Computed values

Formula; Symmetry; Case; Method; Relaxation volume of one Cu interstitial [Å³]; net cell magnetic moment change ΔM for one added Cu atom [μB]
Mg2Hf3Se8; P213; interstitial Cu (Cu_i); r²SCAN+rVV10; -1.7; 0.00
pyrochlore calcium pyroantimonate; -; interstitial Cu (Cu_i); r²SCAN; 20.4; 0.00